Simulation summary

Compound	Symmetry	Theory	Conduction-band effective mass [m_0]
cadmium nickel fluoride (Cd2NiF6)	P42/mnm	r2SCAN+U	0.48
lithium iron hydride (Li4FeH6)	Im-3m	r2SCAN	0.85